cobalt monoaluminide (CoAl) [Pm3̄m], antiphase boundary with (110) as its boundary plane, fault vector 1/2[11̄1], after lateral relaxation from the ideal structure, 3% tensile strain normal to the plane, including work against the constant stress by r²SCAN (remark: this method missed its lab check) -> fault energy 1048 mJ/m²
gaseous Ti(NMe2)(OH), name: (dimethylamido)(hydroxo)titanium by ωB97M-V//ωB97X-D3(BJ) (remark: the singlet is spin-contaminated, so the true gap is probably about twice this) -> electronic energy of the singlet relative to the triplet 0.30 eV